First-principles data

SnTeS4 [P2/m]; the RPA on formation and cohesion (on r2SCAN's orbitals) (remark: from white Sn); RPA-calculated E_form: -0.18 eV/atom